According to HSE06, a Ta-for-Ti substitution in rhombohedral TiW6 [R-3m] (1 in 4) (remark: doubtful) has a substitutional energy of -0.07 eV.

At the r²SCAN level, neutral antisite Ge on the Co sublattice (5-fold site) in tetragonal Y2Co3AlGe4 [P-4m2] (30-atom cell) shows a density of electronic states g(E) within roughly 0.4 eV on either side of the Fermi level of 0.485 states/eV per atom, a spin polarisation of the electronic states near the Fermi level of -15.02 %, a net magnetic moment of the simulation cell (spin only) of 1.052 μ_B and a maximum local spin moment of 0.470 μ_B.

At the LDA level, triclinic MgZnPb6S8 [P-1] shows a calculated bandgap of 0.60 eV.

According to GGA-PBEsol, a Sn-for-Pb substitution (next to 2 S and 4 Te) in triclinic Pb6SSeTe4 [P1] (1 in 18) has a substitutional energy of 0.21 eV.

According to HSE06, a Ge-for-P substitution (site 2 of 2) in trigonal Al3PSb2 [P3m1] (1 in 8) has a calculated width of the largest electronic gap close to E_F of 1.019 eV and a calculated E_gap (HOMO-LUMO) of 0.000 eV.

At the r²SCAN level, triclinic ZnIn2VO6 [P1] shows a maximum local spin moment of 0.817 μ_B.

At the r²SCAN level, the (010) face of orthorhombic MgNi2As [Cmcm] (14.4 Å film) shows a vacuum work function of 3.70 eV.

According to r²SCAN, neutral antisite C on the N sublattice (site 2 of 3) in rhombohedral Hf6CN5 [R-3] (48-atom cell, from the pure elements) has an E_f of 1.92 eV.

According to AM05, Pb substituting for Al (site 3 of 7) in Al7P2AsSb4 [R3m] (1 in 28) (remark: doubtful) has a net magnetic moment of the simulation cell (spin only) of 0.270 μ_B and a maximum local spin moment of 0.029 μ_B.

At the GGA-PBEsol level, the (100) surface of YAuO [P4/nmm] (5.7 Å film) shows a CBM depth below vacuum of 3.11 eV.

According to HSE12, an Au-for-Si substitution in tetragonal ZrNi2Si2 [I4/mmm] (1 in 10) has a density of electronic states g(E) within roughly 0.4 eV on either side of the Fermi level of 0.372 states/eV per atom.

According to HSE06, the (100) face of tetragonal Mn2Fe5Al [I4/mmm] (3.9 Å film) (remark: doubtful: it includes the strain energy of another functional's geometry) has a surface energy σ of 1.45 J m⁻².

According to PBEsol+DMFT, hexagonal MnFe6Ga [P-6m2] has a largest long-lived d-shell local moment in the paramagnetic state of 0.926 μ_B, a maximum instantaneous local moment of a d shell of 2.342 μ_B and a quasiparticle mass enhancement of 2.308.

At the GGA-PBEsol level, a (010) slab of Rh3CuZn2 (about 13 Å thick ({110} on the underlying cubic axes), with Ni for the outermost Cu) shows a vacuum work function of 5.06 eV.

According to HSE06+D3(BJ), a Ge-for-P substitution in monoclinic P2S5 (phosphorus(V) sulfide) [C2/c] (1 in 8) (remark: doubtful) has a calculated width of the largest electronic gap close to E_F of 1.128 eV.

At the r²SCAN level, tetragonal HfNi7As2 [I4/mmm] shows a density of electronic states g(E) within roughly 0.4 eV on either side of the Fermi level of 0.453 states/eV per atom.